Calculated properties

## Hf6Ta2TeSSe14, neutral Hf vacancy (site 3 of 4) in a sheet, 24-atom cell
DFT (PBEsol) results
density of states within about 0.4 eV of the Fermi level: 0.279 states/eV per atom

## Hf2NbTa2C5 in Imm2
r2SCAN meta-GGA results
density of states within about 0.4 eV of the Fermi level: 0.270 states/eV per atom